{"formula": "BaPdCl₄", "sg": "Pbcn, No. 60", "case": "(010) face, t_film = 6.2 Å", "xc": "HISS", "theoretical band gap [eV]": 3.96}
{"formula": "YMnSiN", "case": "(100)-oriented film, film thickness ~7 Å, plane indexed on the ordered lattice, Fe replacing the outermost Mn atoms", "xc": "HSE06", "density of states within about 0.2 eV of the Fermi level [states/eV per atom]": 0.164, "spin polarisation near the Fermi level [%]": -42.68, "largest spin moment on one atom [μB]": 2.729}
{"formula": "Ga₆AlP₂As₅", "sg": "Cm, No. 8", "case": "Si_Ga (site 6 of 6), 1 out of 12", "xc": "r2SCAN", "remark": "doubtful", "substitution energy [eV]": 1.70}
{"formula": "Ag₃TaSSe₃", "sg": "R3m, No. 160", "xc": "r2SCAN", "hole mass (harmonic mean over directions) [m_e]": 0.693, "shear modulus (Hill average) [GPa]": 10.20, "Young's modulus (Hill average) [GPa]": 26.55, "elastic constant C11 [GPa]": 34.10, "elastic constant C12 [GPa]": 13.42, "elastic constant C13 [GPa]": 18.18}
{"formula": "Sb₄Te₃", "sg": "R3̄m, No. 166", "case": "P_Te (3-fold site), 1 out of 12", "xc": "PBEsol", "substitution energy [eV]": 0.53}
{"formula": "Pd₃B", "sg": "Pnma, No. 62", "case": "Cu_Pd (13-fold site), 1 out of 24", "xc": "r2SCAN+SOC", "remark": "doubtful: it includes the strain energy of another functional's geometry", "substitution energy [eV]": 0.40}
{"formula": "V₅Sb₄", "sg": "I4/m, No. 87", "case": "(110) face, t_film = 20.7 Å", "xc": "HSE06", "theoretical band gap [eV]": 0.00}
{"formula": "VWAl", "sg": "P3m1, No. 156", "case": "(112̄0) face, t_film = 10.8 Å", "xc": "MS0", "density of states within about 0.2 eV of the Fermi level [states/eV per atom]": 0.743}
{"formula": "MgNi2In", "sg": "P63/mmc", "case": "(10-10) surface, 7.4 Å film", "xc": "r2SCAN+rVV10", "work function [eV]": 4.54}
{"formula": "Fr2SnI4", "sg": "I4/mmm", "case": "(100) surface, 9.2 Å film", "xc": "r2SCAN", "ionization potential [eV]": 4.80}
{"formula": "MgHg₂Te₃", "sg": "Cmc2₁, No. 36", "case": "(100) face, t_film = 6.9 Å", "xc": "LDA", "ionization potential [eV]": 5.76}
{"formula": "MnFe₂Pd₃Ni₃", "sg": "R32, No. 155", "xc": "AM05", "remark": "doubtful: it includes the strain energy of another functional's geometry", "formation energy [eV per atom]": 0.04}
{"formula": "B11 TiAu", "sg": "P4/nmm", "case": "Al substituting for Ti, 1 in 16", "xc": "SG4", "density of states within about 0.4 eV of the Fermi level [states/eV per atom]": 0.642}
{"formula": "TiVRhGa", "sg": "F4̄3m, No. 216", "xc": "PBEsol", "remark": "without LO-TO splitting", "highest zone-center phonon frequency [cm⁻¹]": 267}
{"formula": "Rb₂TiCl₄Br₂", "sg": "I4/mmm, No. 139", "xc": "MGGAC", "theoretical band gap [eV]": 2.42}
{"formula": "YbBr₂ (ytterbium(II) bromide)", "sg": "Pnnm, No. 58", "case": "(010) face, t_film = 16.9 Å", "xc": "HSE06", "remark": "doubtful: two programs disagree under PBEsol; 4f levels left out", "theoretical smallest direct gap [eV]": 5.644}